According to LDA, Ag3Ga [P-3m1] has an electronic DOS in a window of about ±0.2 eV centered on the Fermi energy of 0.272 states/eV per atom and a mean magnitude of the group velocity on the Fermi surface of 10.58 10⁵ m/s.
According to r2SCAN, Ru2P [Fm-3m] has an electronic DOS in a window of about ±0.2 eV centered on the Fermi energy of 1.231 states/eV per atom and a mean magnitude of the group velocity on the Fermi surface of 4.877 10⁵ m/s.
According to r2SCAN, RuIr [P-6m2] has an electronic DOS in a window of about ±0.2 eV centered on the Fermi energy of 0.903 states/eV per atom and a mean magnitude of the group velocity on the Fermi surface of 5.392 10⁵ m/s.
At the PBEsol level, ε-titanium dihydride [I4/mmm, No. 139] (+3.38% shear, axes [001] and [110]) shows an electronic DOS in a window of about ±0.2 eV centered on the Fermi energy of 0.361 states/eV per atom, a mean magnitude of the group velocity on the Fermi surface of 2.517 10⁵ m/s, a Drude plasma energy ħω_p averaged over directions of 3.162 eV, a direction-averaged ρλ of 15.55 10⁻¹⁶ Ω m², a strain energy of 0.427 meV per atom and a shear stress of 0.765 GPa.
According to PBE, hexagonal close-packed lutetium has an electronic DOS in a window of about ±0.2 eV centered on the Fermi energy of 1.737 states/eV per atom and a mean magnitude of the group velocity on the Fermi surface of 2.886 10⁵ m/s.
According to PBEsol, zirconium diphosphide (ZrP2) [P6/mmm, No. 191] has an electronic DOS in a window of about ±0.2 eV centered on the Fermi energy of 0.601 states/eV per atom, a mean magnitude of the group velocity on the Fermi surface of 7.112 10⁵ m/s, a Drude plasma energy ħω_p averaged over directions of 8.092 eV, an in-plane Drude plasma frequency of 8.683 eV, a c-axis Drude plasma frequency of 6.757 eV and a direction-averaged ρλ of 6.622 10⁻¹⁶ Ω m².
At the r2SCAN level, rock-salt YS [Fm-3m] (+2% uniaxial strain along [110], other dimensions held) shows an electronic DOS in a window of about ±0.2 eV centered on the Fermi energy of 0.451 states/eV per atom, a mean magnitude of the group velocity on the Fermi surface of 8.747 10⁵ m/s, a Drude plasma energy ħω_p averaged over directions of 6.761 eV, a direction-averaged ρλ of 10.23 10⁻¹⁶ Ω m², a strain energy of 3.938 meV per atom and a uniaxial normal stress (compression negative) of 2.968 GPa.
At the PBE level, NbWMoNi [F-43m, No. 216] shows an electronic DOS in a window of about ±0.2 eV centered on the Fermi energy of 1.233 states/eV per atom and a mean magnitude of the group velocity on the Fermi surface of 2.571 10⁵ m/s.
At the PBEsol level, blue gold (AuIn2) (P = 1 GPa) shows an electronic DOS in a window of about ±0.2 eV centered on the Fermi energy of 0.342 states/eV per atom, a mean magnitude of the group velocity on the Fermi surface of 11.45 10⁵ m/s, an isotropic shear modulus μ (Hill approximation) of 23.15 GPa, a VRH Young's modulus of 63.14 GPa, a stiffness matrix element C11 of 102.7 GPa and a stiffness matrix element C12 of 64.38 GPa.
At the PBEsol level, MoTaW2 [P4/mmm, No. 123] (same cell size and shape as TiTaW2) shows an electronic DOS in a window of about ±0.2 eV centered on the Fermi energy of 0.382 states/eV per atom and a mean magnitude of the group velocity on the Fermi surface of 7.850 10⁵ m/s.
At the r2SCAN level, shandite-type Ni3Sn2S2 (+1.2% uniaxial strain parallel to [0001]) shows an electronic DOS in a window of about ±0.2 eV centered on the Fermi energy of 0.454 states/eV per atom, a strain energy of 0.999 meV per atom and a uniaxial normal stress (compression negative) of 1.600 GPa.
At the PBE level, AgCuAl2 [Fm-3m, No. 225] shows an electronic DOS in a window of about ±0.2 eV centered on the Fermi energy of 0.392 states/eV per atom and a mean magnitude of the group velocity on the Fermi surface of 8.843 10⁵ m/s.